DFT results

## SrCaAu2Ga2 in P-3m1
WC results
electronic DOS in a window of about ±0.2 eV centered on the Fermi energy: 0.535 states/eV per atom

## SrRhGa in P4/nmm, -1.5% biaxial strain in the (001) plane
HISS results
min. optical phonon freq. at Γ (imag. as negative): 93.73 cm-1

## Cu2SnSiO6 in Pmm2
PBEsol results
remark: not the ground state
magnetic moment per atom: 0.2 μ_B/atom

## Lu3ScIn4 in I4/mmm
HSE06 results
E_f: -0.5 eV atom⁻¹

## Sr2Ca2Bi2S in I4/mmm, -3% uniaxial strain along [001]
GW (G₀W₀@HSE06) results
calculated energy band gap: 1.2 eV

## Zn2GaNO2 in Cmc2_1
r2SCAN results
cell volume per atom: 12 Å^3/atom

## TaNb3As2P2 in Cm, -3.6% biaxial strain in the (001) plane
WC results
cell volume per atom: 16 Å^3/atom

## Ba2C2Te in C2/m
WC results
remark: without LO-TO splitting
highest optical phonon frequency at Γ: 1822 cm-1